Calculated properties

compound; system; functional; remark; result
wurtzite GaN; point defect Ir_Ga, charge 0, spin 1, about Cs symmetry, nucleus: Ga with 4 N at 1.93 to 1.96 Å, 3.2 Å from the atom with the most spin; HSE06 hybrid DFT; -; "quadrupole coupling eQVzz/h of ⁶⁹Ga 3.78 MHz; field-gradient asymmetry η 0.21; net spin on the atom (in its Voronoi cell) 0.003 electrons; net s spin on the atom (in its PAW sphere) -0.001 electrons; net p spin on the atom (in its PAW sphere) -0.001 electrons; net d spin on the atom (in its PAW sphere) 0.003 electrons"
monoclinic Ga₂O₃; point defect Os_Ga, charge +2, spin 3/2, on the Ga site with 6 O at a mean 2.00 Å, about Cs symmetry, nucleus: Ga with 6 O at 1.90 to 2.19 Å, 3.14 Å from the atom with the most spin, mean of 2 alike; HSE06 hybrid DFT; the sign means little, as η is near 1; "quadrupole coupling eQVzz/h of ⁶⁹Ga -14.9 MHz; field-gradient asymmetry η 0.97"